Computed values

Compound & Symmetry & System & Theory & Remark & Result \\
\hline
SnAg2Au2Ba2Ge3 & C2 & - & PET-OMat-S (machine-learned potential) & - & formation energy -0.4 eV/atom \\
BiPbAu & F-43m & - & PBEsol+SOC & - & density of states within about 0.2 eV of the Fermi level 0.396 states/eV per atom; mean Fermi velocity 6.524 10⁵ m/s; shear modulus (Hill average) 10.60 GPa; Young's modulus (Hill average) 30.15 GPa; elastic constant C11 98.58 GPa; elastic constant C12 48.56 GPa \\
GaNaGeO4 & I-4 & - & PBEsol & without LO-TO splitting & highest zone-center phonon frequency 812 cm-1 \\
ZnCuIr2 & P4mm & ε_[100] = +0.75%, uniaxial & r2SCAN+rVV10 & - & volume 13 Å³/atom \\